DFT results

crystal & space group & functional & remark & formation energy from the elements [eV atom⁻¹] \\
\hline
tetragonal NbAu & P4/mmm & HSE & doubtful: it includes the strain energy of another functional's geometry & -0.10 \\
tetragonal Ti$_{2}$AgAu$_{3}$Ga$_{2}$ & P4mm & r²SCAN & - & -0.23 \\
tetragonal HfNb$_{2}$CN$_{2}$ & I4mm & rev-vdW-DF2 & doubtful: it includes the strain energy of another functional's geometry & -1.36 \\
tetragonal La$_{2}$BiSbO$_{8}$ & I$\bar{4}$ & r²SCAN & - & -2.39 \\
orthorhombic Sc$_{5}$Se$_{4}$S & Immm & HSE & doubtful: it includes the strain energy of another functional's geometry & -1.79 \\
monoclinic Sn$_{5}$Ge$_{5}$Si$_{6}$ & Cm & HSE & - & 0.15 \\
rhombohedral HfTa$_{2}$Nb$_{2}$ & R$\bar{3}$m & HSE & doubtful: it includes the strain energy of another functional's geometry & 0.06 \\
orthorhombic Ti$_{4}$Hf$_{2}$Ir$_{4}$Co$_{2}$AlGa$_{3}$ & Fmm2 & HSE & doubtful: it relaxed to a cell whose proportions differ from the given one's by over 8% & -0.65 \\